Calculations on MgHgBeS3 in Imm2 (-3% biaxial strain in the (001) plane) with HSE06 hybrid DFT yield a lattice constant a of 3.682 Å, a lattice constant b of 3.704 Å, a lattice constant c of 17.55 Å, a density of 4.579 g/cm³, a mean distance to the nearest neighbour of 2.297 Å and a shortest distance from Hg to its first shell of neighbours of 2.522 Å.

With PET-MAD-S 1.6 (machine-learned potential), we obtain for Pb2CdSn2S5 in R-3m (+0.75% biaxial strain in the (0001) plane) (remark: without LO-TO splitting) a top optical phonon of 249 cm⁻¹.

With CHGNet 0.3.0 (machine-learned potential), we obtain for hexagonal LaPdSn in P-62m (+4.5% strain applied along the [11-20] axis) an energy relative to the unstrained cell of 2.987 meV/atom and a uniaxial stress, positive in tension of 0.874 GPa.

Calculations on monoclinic CKP in Cc with TM (remark: doubtful) yield a hole mass (harmonic mean over directions) of 5.156 m_e.

With HISS, we obtain for tetragonal BFe2 (remark: without LO-TO splitting) a top optical phonon of 567 cm⁻¹.

Calculations on TaAgNiCu in I-4m2 with r2SCAN+rVV10 yield an energy of formation of 0.24 eV per atom.

With rVV10, we obtain for Ti6TeSe3 in Amm2 an energy of formation of -0.77 eV per atom.

Calculations on hexagonal AsBeCs in P-6m2 with vdW-DF3-opt1 yield a lowest optical phonon at the zone centre (negative if imaginary) of 71.73 cm⁻¹.

Calculations on trigonal Hf2N6NbZr3 in P3m1 (in the Zr3Ti2NbN6 lattice) with r2SCAN meta-GGA yield a density of states within about 0.4 eV of the Fermi level of 0.309 states/eV per atom.

Calculations on trigonal B2InP2Sb in P3m1 with PET-OMat-S (machine-learned potential) yield an elastic constant C44 of 52.99 GPa, a Poisson's ratio (Hill average) of 0.240, a Vickers hardness (empirical estimate) of 8.014 GPa, a longitudinal speed of sound in a polycrystal of 5.676 km/s, a transverse speed of sound in a polycrystal of 3.318 km/s and an elastic Debye temperature of 415.1 K.

With MACE-MPA-0 (machine-learned potential), we obtain for tetragonal PbSbTi2Zr2 in I4mm a volume of 21.2 Å³ per atom.

Calculations on orthorhombic FeO3Ru in Amm2 with DFT (PBEsol) (remark: not the ground state) yield a net moment of 0.66 μB per atom.